First-principles data

* WIrNi4 (F-43m), biaxial ε_∥ = -1%, (001) plane: DFT (PBEsol) density of states within about 0.2 eV of the Fermi level 1.038 states/eV per atom, energy relative to the unstrained cell 3.919 meV/atom, mean in-plane stress, positive in tension -5.397 GPa
* NbGe2 (I4/mmm), +1.5% biaxial strain in the (001) plane, other dimensions held: DFT (PBEsol) density of states within about 0.2 eV of the Fermi level 0.324 states/eV per atom, mean Fermi velocity 6.771 10⁵ m/s, energy relative to the unstrained cell 7.871 meV/atom, mean in-plane stress, positive in tension 5.287 GPa
* MgCuSn2 (Cmcm): DFT-LDA density of states within about 0.2 eV of the Fermi level 0.372 states/eV per atom
* CoPdGeSi3 (R3m): HSE12+SOC density of states within about 0.2 eV of the Fermi level 0.144 states/eV per atom
* Hf3TiC3N (Amm2): BEEF-vdW density of states within about 0.2 eV of the Fermi level 0.198 states/eV per atom
* MgCd2Zn6 (C2/m): r2SCAN+SOC density of states within about 0.2 eV of the Fermi level 0.235 states/eV per atom
* Ta3VCo2 (Fmm2), uniaxial [001] strain of +1.5%, laterally clamped: DFT-LDA density of states within about 0.2 eV of the Fermi level 0.956 states/eV per atom
* TaCrNb2C4 (C2/m): DFT (PBEsol) density of states within about 0.2 eV of the Fermi level 0.351 states/eV per atom, spin polarisation near the Fermi level -11.38 %, largest spin moment on one atom 1.660 μB
* InTe2 (P-3m1): HISS density of states within about 0.2 eV of the Fermi level 0.456 states/eV per atom, mean Fermi velocity 8.922 10⁵ m/s, shear modulus (Hill average) 10.29 GPa, Young's modulus (Hill average) 28.98 GPa, elastic constant C11 84.80 GPa, elastic constant C12 40.16 GPa
* RuCu2Pt2Pd4 (Imm2): DFT (PBEsol) density of states within about 0.2 eV of the Fermi level 1.125 states/eV per atom, spin polarisation near the Fermi level -0.38 %, largest spin moment on one atom 1.365 μB
* NbSn2S3Se3 (R3): TM (remark: doubtful: the average over energy may be far from the value at the Fermi level itself, and can even change the other way) density of states within about 0.2 eV of the Fermi level 0.233 states/eV per atom
* TaFe4Cd (F-43m): DFT-LDA density of states within about 0.2 eV of the Fermi level 0.898 states/eV per atom, spin polarisation near the Fermi level -19.30 %, largest spin moment on one atom 1.383 μB
* VMoSe3Te (Cm): OFR2 density of states within about 0.2 eV of the Fermi level 0.471 states/eV per atom
* InScPt2Ga2 (P-3m1): DFT-LDA density of states within about 0.2 eV of the Fermi level 0.462 states/eV per atom
* Cr2Cu5Ni (I4/mmm): DFT (PBEsol) density of states within about 0.2 eV of the Fermi level 0.626 states/eV per atom, spin polarisation near the Fermi level 22.78 %, shear modulus (Hill average) 60.22 GPa, Young's modulus (Hill average) 160.4 GPa, elastic constant C11 253.5 GPa, elastic constant C12 86.43 GPa
* Ti6SiC2 (P-6): r2SCAN+rVV10 density of states within about 0.2 eV of the Fermi level 0.442 states/eV per atom
* Ca2Pt6Si (C2/m): DFT (r2SCAN) density of states within about 0.2 eV of the Fermi level 0.322 states/eV per atom
* NbWCN (P3m1): WC density of states within about 0.2 eV of the Fermi level 0.453 states/eV per atom
* Co4Pt5Cu (P4/mmm): GAM density of states within about 0.2 eV of the Fermi level 1.001 states/eV per atom, spin polarisation near the Fermi level -69.83 %, largest spin moment on one atom 2.088 μB
* NbW2Al6 (C222), external pressure of 6 GPa: r2SCAN+rVV10 density of states within about 0.2 eV of the Fermi level 0.701 states/eV per atom
* Gd2Fe2O3Se2 (I4/mmm): DFT (r2SCAN) density of states within about 0.2 eV of the Fermi level 0.233 states/eV per atom, spin polarisation near the Fermi level -99.86 %, largest spin moment on one atom 6.866 μB
* FeGaSn (Pmmm): DFT (r2SCAN) (remark: not the ground state; doubtful) density of states within about 0.2 eV of the Fermi level 0.690 states/eV per atom, mean Fermi velocity 4.373 10⁵ m/s
* VReFe4 (F-43m): BEEF-vdW density of states within about 0.2 eV of the Fermi level 1.560 states/eV per atom, spin polarisation near the Fermi level -0.88 %, largest spin moment on one atom 1.536 μB
* PtPdAgIn (Pmmm): DFT (PBEsol) density of states within about 0.2 eV of the Fermi level 0.203 states/eV per atom